At the r2SCAN level, K2GeAs2 [No. 72] shows a ρ of 3.23 g cm⁻³, a decomposition energy ΔEd (compound minus competing phases) of -30 meV per atom and an atomization energy per atom of 2.78 eV atom⁻¹.